{"formula": "corundum (Al2O3)", "case": "Pt interstitial defect (Pt_i), charge -1, spin 1/2, about C1 symmetry, nucleus: Pt with 3 O at 2.15 to 2.24 Å and 4 Al at 2.29 to 2.31 Å, part of the defect and with the most spin", "xc": "r²SCAN on HSE06 geometries", "remark": "transition-metal guests' couplings missed their lab check; this charge is never the stable one; in a test radical the isotropic part was over 25% off the all-electron value", "¹⁹⁵Pt isotropic hyperfine constant [MHz]": 18856, "¹⁹⁵Pt dipolar hyperfine constant A_dip (A∥ = A_iso + 2A_dip) [MHz]": 88.9}
{"formula": "tetragonal SrTiO3", "sg": "I4/mcm", "case": "Pt substituting for Ti (Pt_Ti), charge +1, spin 1/2, about C1 symmetry, nucleus: Pt with 6 O at 1.93 to 1.99 Å, part of the defect and with the most spin", "xc": "hybrid DFT (HSE06)", "remark": "transition-metal guests' couplings missed their lab check; much of the isotropic part may be the PAW potential's error; some of the distortion may be the host's own; the orbital term is left out, and may be large", "¹⁹⁵Pt isotropic hyperfine constant [MHz]": -621}